[r2SCAN meta-GGA] Y2InGe (space group P2_1/m): closest In–Ge contact distance = 2.80 Å, closest Y–Ge contact distance = 3.01 Å
[r²SCAN+rVV10] RbTlHgCl4 (space group P2_1/m): closest Hg–Cl contact distance = 2.43 Å, closest Tl–Cl contact distance = 3.08 Å, closest Rb–Cl contact distance = 3.28 Å
[r2SCAN meta-GGA] YMn2Si3 (space group Cmcm): closest Mn–Si contact distance = 2.33 Å, Si–Si nearest-neighbor distance = 2.37 Å, closest Y–Si contact distance = 2.95 Å
[r2SCAN meta-GGA] NbMoSn4 (space group I4/mcm): closest Nb–Mo contact distance = 2.81 Å, closest Mo–Sn contact distance = 2.90 Å
[r²SCAN+rVV10] InGa5I6 (space group C2/m): closest Ga–I contact distance = 3.19 Å, closest In–I contact distance = 3.36 Å
[r2SCAN meta-GGA] ZrCo2Zn (space group P4/mmm): closest Co–Zn contact distance = 2.62 Å, closest Zr–Co contact distance = 2.62 Å
[r2SCAN meta-GGA] TaMnFeGe (space group F-43m): closest Mn–Ge contact distance = 2.54 Å, closest Ta–Fe contact distance = 2.54 Å, closest Ta–Mn contact distance = 2.54 Å
[r²SCAN+rVV10] CoNb3Te8 (space group P-6m2): closest Co–Te contact distance = 2.57 Å, closest Nb–Te contact distance = 2.80 Å
[r2SCAN meta-GGA] La2MgZn (space group P4/mmm): closest La–Mg contact distance = 3.34 Å, closest La–Zn contact distance = 3.34 Å
[r2SCAN meta-GGA] La2Ru2Al (space group C2/c): closest Ru–Al contact distance = 2.58 Å, closest La–Ru contact distance = 2.59 Å
[r2SCAN meta-GGA] PrCuGe2 (space group Cmcm): closest Cu–Ge contact distance = 2.37 Å, closest Pr–Ge contact distance = 3.21 Å
[r2SCAN meta-GGA] Ti4CuZn (space group P4/mmm): closest Ti–Cu contact distance = 2.69 Å, closest Ti–Zn contact distance = 2.75 Å
[r²SCAN+U+rVV10] NaTl2TiCl6 (space group P-1): closest Ti–Cl contact distance = 2.41 Å, closest Na–Cl contact distance = 2.67 Å, closest Tl–Cl contact distance = 3.23 Å
[r2SCAN meta-GGA] Y2RhIrAl4 (space group Amm2): closest Ir–Al contact distance = 2.54 Å, closest Rh–Al contact distance = 2.54 Å, closest Y–Rh contact distance = 2.82 Å, closest Y–Ir contact distance = 2.86 Å
[r2SCAN meta-GGA] Y6Co2Ga (space group Immm): Co–Co nearest-neighbor distance = 2.16 Å, closest Y–Co contact distance = 2.82 Å, closest Y–Ga contact distance = 2.99 Å
[r²SCAN+rVV10] Cs5PdAuO2 (space group P4/mmm): closest Pd–O contact distance = 2.04 Å, closest Cs–O contact distance = 2.77 Å, closest Cs–Au contact distance = 3.98 Å
[r2SCAN meta-GGA] Sc3FePd2 (space group P4/mmm): closest Sc–Fe contact distance = 2.78 Å, closest Sc–Pd contact distance = 2.81 Å
[r2SCAN meta-GGA] La6CoRu2 (space group P2_1/c): closest La–Ru contact distance = 2.58 Å, closest La–Co contact distance = 2.60 Å
[r2SCAN meta-GGA] URh3B (space group Pm-3m): closest Rh–B contact distance = 2.10 Å, closest U–Rh contact distance = 2.97 Å
[r2SCAN meta-GGA] Y2Pd6B (space group Fm-3m): closest Pd–B contact distance = 2.14 Å, closest Y–Pd contact distance = 2.95 Å
[r²SCAN+rVV10] ScUBr6 (space group C2/m): closest Sc–Br contact distance = 2.65 Å, closest U–Br contact distance = 2.88 Å
[r²SCAN+rVV10] Zr6CI14 (space group Cmce): closest Zr–C contact distance = 2.28 Å, closest Zr–I contact distance = 2.85 Å
[r²SCAN+rVV10] Rb3AuHCl (space group P2_1/m): closest Rb–H contact distance = 2.83 Å, closest Rb–Cl contact distance = 3.27 Å, closest Rb–Au contact distance = 3.48 Å
[r2SCAN meta-GGA] B31 rhodium monosilicide: closest Rh–Si contact distance = 2.41 Å